| Compound | System | Functional | Remark | In 3d binding energy relative to the average for indium in the defect-free film [eV] |
|---|---|---|---|---|
| amorphous In-Zn-O with In:Zn = 1:5 | In atom (with a share of the trapped electrons; neighbours O at 2.03, 2.26, 2.27 and 2.37 Å; nearest metal Zn at 2.72 Å; 5.41 Å from the defect) at interstitial H (charge -1; as a hydroxyl; nearest metals Zn at 2.4 Å, Zn at 2.4 Å, Zn at 2.6 Å, Zn at 2.8 Å and In at 2.9 Å) | HSE06 ΔSCF on r2SCAN geometries | not checked against measurements; a learned potential made the glass; it may ionize in a larger cell; metals trap two of the electrons, and in HSE06 such forms are almost never as stable as charge +1; without the cell's charged background, about 0.2 eV higher per unit of positive charge | -0.92 |